Calculated properties

Compound & Symmetry & Case & Method & Remark & Result \\
\hline
CaMn(BO3)2 & R-3, No. 148 & T = 300 K & r2SCAN+U & - & frequency below which heat is carried in 100 nm grains (50%) 126 cm-1; frequency below which heat is carried in 100 nm grains (90%) 284 cm-1 \\
BaCoSbO5 & C2/c, No. 15 & - & r2SCAN+U & has imaginary modes; without LO-TO splitting & highest zone-center phonon 793 cm⁻¹ \\